First-principles data

## cubic BN, Be–vacancy complex (Be_B–V_N), charge -1, spin 1/2, about Cs symmetry
r2SCAN on HSE06 geometries results
N↑ − N↓ summed over all B atoms: 0.83 electrons
N↑ − N↓ summed over all Be atoms: 0.03 electrons
N↑ − N↓ summed over all N atoms: 0.14 electrons